formula	symmetry	case	theory	remark	result
GaAlS2Se	Cc	-	r2SCAN	-	GH 22.54 GPa; Young's modulus E in the Hill approximation 54.94 GPa; excess enthalpy over a mechanical mixture of I41md Ga2S2Se and I41md Al2S2Se 2.140 meV atom⁻¹; νH 0.219; polycrystalline longitudinal sound velocity 4.405 km/s; aggregate shear-wave velocity VS 2.643 km/s
Hf7TiC8	P4/mmm	neutral O interstitial, 32-atom cell	PBEsol	doubtful: the average over energy may be far from the value at the Fermi level itself, and can even change the other way	electronic DOS in a window of about ±0.4 eV centered on the Fermi energy 0.145 states/eV per atom